compound  space group  functional  result
Pd4AgZn15  P4/mmm  r2SCAN meta-GGA  volume per atom 14.0 Å³/atom
trigonal CsTlCeCl$_6$  P-31c, No. 163  r2SCAN+rVV10  hole effective mass m$_h$* in the (001) plane 19 m_e
trigonal Ba$_3$Fe$_2$MoO$_9$  P-3m1, No. 164  r2SCAN+U  E$_f$ -2.51 eV/atom
cubic CuAgSb  F-43m, No. 216  r2SCAN meta-GGA  unscreened Drude plasma frequency ħω_p 6.89 eV; first (lowest) plasmon energy 2.01 eV; width of the transparency window above the plasmon 0.00 eV; Q$_{LSP}$ (−ε′/ε″) at 633 nm 0.71; solar-weighted absorptance of an optically thick sample 33 %; T$_{lum}$ (film thickness 10 nm) 65 %